Calculated properties

When a Nb–F defect pair (NbHf–FO) in baddeleyite-type hafnia (charge 0, spin 1, on the O site with 3 Hf at a mean 2.08 Å, about C1 symmetry, nucleus: F with 2 Hf at 2.12 to 2.23 Å and 1 Nb at 2.22 Å, part of the defect, 2.22 Å from the atom with the most spin) is calculated with HSE, the integrated spin magnetization in the atom's Voronoi volume is 0.059 electrons and the PAW-sphere p spin population of the atom is 0.008 electrons.